monoclinic InGaZnO₄ (No. 10), Al-vacancy pair (Al(Zn)–v(O)), cation-ordered model, O sublattice site surrounded by 2 Ga + 2 Zn at 2.03 Å on average, spin moment 1 μB at charge +2 and 0 μB at charge +1, higher-energy local minimum at charge +2 by HISS + one-dimensional multiphonon theory with HSE06 coupling (remark: one charge is never the lowest (negative U); the pair isn't bound at some charges; depends on where the coupling is taken; such values missed their lab check badly, and real capture can be far faster) => σp (direct multiphonon, 300 K, q = +1) 6.2e-20 cm²
monoclinic HfO₂, Sr-H pair (Sr(Hf)–Hᵢ), spin-polarized, total moment 1 μB at charge state 0 and 0 μB at charge state -1 by r2SCAN + one-dimensional multiphonon theory with HSE06 coupling (remark: one charge is never the lowest (negative U); the host also self-traps holes; from an extrapolated curve; near or past the s-wave limit, so it only shows fast capture; such values missed their lab check badly, and real capture can be far faster) => σp (direct multiphonon, 300 K, q = -1) 6.3e-16 cm²
Si, interstitial Mg, spin-polarized, total moment 1 μB at charge state +1 and 0 μB at charge state 0 by HISS + one-dimensional multiphonon theory with HSE06 coupling (remark: depends on the cell's size; other routes probably dominate; such values missed their lab check badly, and real capture can be far faster) => electron capture cross section by direct multiphonon emission at 300 K for the defect in charge state +1 1.8e-14 cm²
3C-SiC (No. 216), missing Si atom, total spin moment of 2 μB in the 0 charge state and 3 μB in the -1 charge state, with a metastable structure in the 0 charge state by DD-r2SCAN + one-dimensional multiphonon theory with HSE06 coupling (remark: may be a broken-symmetry spin state; other routes probably dominate; such values missed their lab check badly, and real capture can be far faster) => σp (direct multiphonon, 300 K, q = -1) 4.5e-22 cm²
beta-Si₃N₄, Ge-vacancy pair (Ge(Si)–v(N)), on N bonded to 3 Si at 1.74 Å on average, magnetization 0 μB per cell at charge +1 and 1 μB per cell at charge 0, not the lowest-energy form at charge 0 by HSE06 + one-dimensional multiphonon theory (remark: other routes probably dominate; depends on where the coupling is taken; such values missed their lab check badly, and real capture can be far faster) => electron capture cross section by direct multiphonon emission at 300 K for the defect in charge state +1 9.2e-20 cm², electron capture cross section by direct multiphonon emission at 150 K for the defect in charge state +1 6e-20 cm², electron capture cross section by direct multiphonon emission at 450 K for the defect in charge state +1 2.1e-19 cm², direct multiphonon rate coefficient for electron capture at T = 300 K into the defect with initial charge q = +1 1.3e-12 cm³/s, local Arrhenius activation energy of the electron-capture cross-section σn at about 300 K, trap charge +1 before capture 0.04 eV
GaN, antisite Ga on the N sublattice, total spin moment of 1 μB in the +3 charge state and 2 μB in the +2 charge state, with a metastable structure in the +2 charge state by r2SCAN + one-dimensional multiphonon theory with HSE06 coupling (remark: one charge is never the lowest (negative U); a lower electronic state was found; one vibration describes it poorly; the carrier changes its orbital on the way; from an extrapolated curve; other routes probably dominate; depends on where the coupling is taken; such values missed their lab check badly, and real capture can be far faster) => electron capture cross section by direct multiphonon emission at 300 K for the defect in charge state +3 5.4e-19 cm²
alpha-Al₂O₃ (No. 167), Y-for-Al substitution, spin-polarized, total moment 1 μB at charge state +1 and 0 μB at charge state 0 by DD-r2SCAN + one-dimensional multiphonon theory with HSE06 coupling (remark: the carrier changes its orbital on the way; from an extrapolated curve; such values missed their lab check badly, and real capture can be far faster) => σp (direct multiphonon, 300 K, q = 0) 4.6e-16 cm²
α-quartz SiO₂ (No. 154), As-vacancy pair (As(Si)–v(O)), total spin moment of 0 μB in the +1 charge state and 1 μB in the 0 charge state, with a metastable structure in the 0 charge state by r2SCAN + one-dimensional multiphonon theory with HSE06 coupling (remark: one vibration describes it poorly; such values missed their lab check badly, and real capture can be far faster) => σp (direct multiphonon, 300 K, q = 0) 3.7e-20 cm²